Calculations on ReMoWO9 (space group No. 156) with TPSS (remark: doubtful: it includes the strain energy of another functional's geometry) yield a heat of formation of -1.81 eV per atom.